Simulation summary

According to DFT-r2SCAN, CaNi2P2 [I4/mmm, No. 139] has a density of 5.17 g/cm³, an energy above competing phases of -43 meV/atom, a cohesive energy of 4.56 eV/atom and a states at Fermi level of 0.41 per eV per atom.

At the r²SCAN+rVV10 level, I6La6STe2 [P-31m, No. 162] shows a density of 5.59 g/cm³, a cohesive energy of 4.64 eV/atom and a states at Fermi level of 0.266 per eV per atom.